Within DFT-r2SCAN, MnNi7Sb2As2 in I4/mmm is found to have a Mn spin moment magnitude (with SOC) of 3.61 μB and a spin contribution to the total magnetic moment with SOC of 4.30 μB per formula unit.

K3Pu3SbS8 in R-3m was studied in r²SCAN+rVV10, where its Pu spin moment magnitude (with SOC) equals 4.32 μB and its spin contribution to the total magnetic moment with SOC equals 13.55 μB per formula unit.

Within DFT-r2SCAN, AcPuN2Br in P21/m is found to have a Pu spin moment magnitude (with SOC) of 3.34 μB.

Within r²SCAN+rVV10, KZnPuCl6 in P-31c is found to have a Pu spin moment magnitude (with SOC) of 4.55 μB and a spin contribution to the total magnetic moment with SOC of 4.86 μB per formula unit.

Within DFT-r2SCAN, Yb<sub>2</sub>S<sub>3</sub> in #62 is found to have an Yb spin moment magnitude (with SOC) of 0.59 μB.

IrFe<sub>3</sub>Y<sub>2</sub> in #194 was studied in DFT-r2SCAN, where its Y spin moment magnitude (with SOC) equals 0.39 μB, its Fe spin moment magnitude (with SOC) equals 2.82 μB, its Ir spin moment magnitude (with SOC) equals 0.45 μB and its spin contribution to the total magnetic moment with SOC equals 6.84 μB per formula unit.

Fe2RhIr6 in P-1 was studied in DFT-r2SCAN, where its Fe spin moment magnitude (with SOC) equals 3.09 μB.

Within r²SCAN+rVV10, KAgCmTe<sub>3</sub> in #63 is found to have a Cm-site μ<sub>spin</sub> magnitude (incl. SO coupling) of 6.64 μB.

Within DFT-r2SCAN, EuRaSi<sub>4</sub>N<sub>7</sub> in #186 is found to have a Eu spin moment magnitude (with SOC) of 5.96 μB and a spin contribution to the total magnetic moment with SOC of 5.97 μB per formula unit.

MnNi<sub>2</sub>SbO<sub>6</sub> in #1 was studied in r²SCAN+U, where its Ni spin moment magnitude (with SOC) equals 1.67 μB, its Mn spin moment magnitude (with SOC) equals 3.37 μB and its spin contribution to the total magnetic moment with SOC equals 4.00 μB per formula unit.

PuRb<sub>2</sub>Cl<sub>6</sub> in #36 was studied in r²SCAN+U, where its Pu spin moment magnitude (with SOC) equals 3.67 μB and its spin contribution to the total magnetic moment with SOC equals 3.86 μB per formula unit.

Within DFT-r2SCAN, SnNi<sub>15</sub>Fe<sub>4</sub> in #123 is found to have a Fe spin moment magnitude (with SOC) of 3.21 μB and a spin contribution to the total magnetic moment with SOC of 22.11 μB per formula unit.

BiCm<sub>3</sub>Ru<sub>4</sub>O<sub>14</sub> in #5 was studied in DFT-r2SCAN, where its Cm-site μ<sub>spin</sub> magnitude (incl. SO coupling) equals 6.07 μB and its Ru spin moment magnitude (with SOC) equals 1.11 μB.

YbLiSe<sub>2</sub> in #194 was studied in DFT-r2SCAN, where its Yb spin moment magnitude (with SOC) equals 0.56 μB.

EuCa<sub>3</sub>N<sub>2</sub>I<sub>2</sub> in #156 was studied in DFT-r2SCAN, where its Eu spin moment magnitude (with SOC) equals 6.64 μB and its spin contribution to the total magnetic moment with SOC equals 6.98 μB per formula unit.

Pt<sub>2</sub>PdCo in #166 was studied in DFT-r2SCAN, where its Co spin moment magnitude (with SOC) equals 2.20 μB, its Pd spin moment magnitude (with SOC) equals 0.31 μB, its Pt spin moment magnitude (with SOC) equals 0.32 μB and its spin contribution to the total magnetic moment with SOC equals 3.01 μB per formula unit.

Within DFT-r2SCAN, In<sub>5</sub>PtCo<sub>4</sub> in #123 is found to have a Co spin moment magnitude (with SOC) of 1.28 μB.

Within DFT-r2SCAN, Hf<sub>3</sub>NiS<sub>6</sub> in #148 is found to have a Ni spin moment magnitude (with SOC) of 0.71 μB.

Within DFT-r2SCAN, TiHf<sub>2</sub>CaN<sub>4</sub> in #74 is found to have a Ti spin moment magnitude (with SOC) of 0.24 μB.

Within DFT-r2SCAN, NpU<sub>3</sub>Li<sub>4</sub>S<sub>8</sub> in #166 is found to have a U spin moment magnitude (with SOC) of 2.32 μB, a Np spin moment magnitude (with SOC) of 3.50 μB and a spin contribution to the total magnetic moment with SOC of 12.54 μB per formula unit.

Within DFT-r2SCAN, FrLiCm2O4 in Cmcm is found to have a Cm-site μ<sub>spin</sub> magnitude (incl. SO coupling) of 6.15 μB.

Au<sub>5</sub>Pd<sub>4</sub>Fe in #12 was studied in DFT-r2SCAN, where its Fe spin moment magnitude (with SOC) equals 3.51 μB, its Pd spin moment magnitude (with SOC) equals 0.16 μB and its spin contribution to the total magnetic moment with SOC equals 4.17 μB per formula unit.

CoTl<sub>2</sub>Br<sub>4</sub> in #11 was studied in r²SCAN+U+rVV10, where its Co spin moment magnitude (with SOC) equals 2.57 μB.

Within r²SCAN+U, PuBiCaO<sub>6</sub> in #163 is found to have a Pu spin moment magnitude (with SOC) of 1.15 μB.

Within DFT-r2SCAN, CoZr<sub>2</sub>PTe in #194 is found to have a Co spin moment magnitude (with SOC) of 0.53 μB.

Hf<sub>3</sub>CrTe<sub>8</sub> in #166 was studied in r²SCAN+rVV10, where its Cr spin moment magnitude (with SOC) equals 3.11 μB.

Within DFT-r2SCAN, NpGaKO<sub>5</sub> in #15 is found to have a Np spin moment magnitude (with SOC) of 0.95 μB.

Cu<sub>2</sub>PtFe in #25 was studied in DFT-r2SCAN, where its Fe spin moment magnitude (with SOC) equals 3.22 μB and its Pt spin moment magnitude (with SOC) equals 0.27 μB.

Within DFT-r2SCAN, Al<sub>2</sub>Fe<sub>9</sub>Ta in #123 is found to have a Ta spin moment magnitude (with SOC) of 0.61 μB, an Al spin moment magnitude (with SOC) of 0.16 μB and a spin contribution to the total magnetic moment with SOC of 19.52 μB per formula unit.

OsAgCl<sub>5</sub> in #15 was studied in r²SCAN+rVV10, where its Os spin moment magnitude (with SOC) equals 1.01 μB.

Fe<sub>2</sub>NiI<sub>8</sub> in #12 was studied in r²SCAN+U+rVV10, where its Ni spin moment magnitude (with SOC) equals 1.51 μB and its Fe spin moment magnitude (with SOC) equals 3.76 μB.

Mn2IrPt5 in Pbam was studied in DFT-r2SCAN, where its Mn spin moment magnitude (with SOC) equals 3.96 μB and its spin contribution to the total magnetic moment with SOC equals 8.39 μB per formula unit.